[DFT-r2SCAN] orthorhombic Mg2CoRhSb2 in Ibam: nearest-neighbour Co–Sb distance = 2.59 Å, nearest-neighbour Mg–Rh distance = 2.72 Å
[DFT-r2SCAN] C14 Laves phase TiFe2 in P63/mmc: Fe–Fe nearest-neighbor distance = 2.39 Å, nearest-neighbour Ti–Fe distance = 2.80 Å
[r²SCAN+rVV10] orthorhombic Ba2AlTiTe5 in Cmc21: nearest-neighbour Al–Te distance = 2.56 Å, nearest-neighbour Ti–Te distance = 2.73 Å, nearest-neighbour Ba–Te distance = 3.44 Å
[DFT-r2SCAN] monoclinic Ca2ScTcO6 in P21/c: nearest-neighbour Tc–O distance = 1.94 Å, nearest-neighbour Sc–O distance = 2.07 Å, nearest-neighbour Ca–O distance = 2.35 Å
[r²SCAN+rVV10] triclinic C13H19ClINO in P-1: nearest-neighbour H–N distance = 1.04 Å, nearest-neighbour C–H distance = 1.08 Å, nearest-neighbour C–O distance = 1.22 Å, C–C nearest-neighbor distance = 1.38 Å, nearest-neighbour C–Cl distance = 1.74 Å, nearest-neighbour H–I distance = 2.59 Å
[r²SCAN+U] monoclinic NaBa2Ni3O6 in C2/m: nearest-neighbour Ni–O distance = 1.84 Å, nearest-neighbour Na–O distance = 2.37 Å, nearest-neighbour Ba–O distance = 2.73 Å
[r²SCAN+rVV10] orthorhombic PoO(OH)2 in P212121: nearest-neighbour O–H distance = 1.00 Å, nearest-neighbour Po–O distance = 2.08 Å
[DFT-r2SCAN] monoclinic Zn2ZrF8 in C2/m: nearest-neighbour Zn–F distance = 1.95 Å, nearest-neighbour Zr–F distance = 2.02 Å
[DFT-r2SCAN] monoclinic CaAgF6 in C2/m: nearest-neighbour Ag–F distance = 1.89 Å, nearest-neighbour Ca–F distance = 2.36 Å
[DFT-r2SCAN] tetragonal ZrPd6Ga in P4/mmm: nearest-neighbour Pd–Ga distance = 2.75 Å, Pd–Pd nearest-neighbor distance = 2.75 Å, nearest-neighbour Zr–Pd distance = 2.81 Å
[DFT-r2SCAN] rhombohedral Na4Mn3PaSe8 in R-3m: nearest-neighbour Mn–Se distance = 2.65 Å, nearest-neighbour Pa–Se distance = 2.78 Å, nearest-neighbour Na–Se distance = 2.94 Å
[DFT-r2SCAN] BaNi8As4 in I4/m: nearest-neighbour Ni–As distance = 2.27 Å, nearest-neighbour Ba–As distance = 3.38 Å